DFT results

formula & symmetry & system & theory & remark & vacancy trapping energy of interstitial bromine neglecting zero-point energy (positive when trapping is favorable) [eV] & vacancy trap binding energy for the bromine interstitial (attraction positive, r2SCAN ZPVE included) [eV] \\
\hline
zirconium nitride & Fm$\bar{3}$m & one Br atom captured by the Zr monovacancy, Br with 6 N and 4 Zr neighbors & RPBE on rescaled r2SCAN geometries & not checked against measurements; the small cell strains the interstitial, raising its energy & 4.18 & 4.19 \\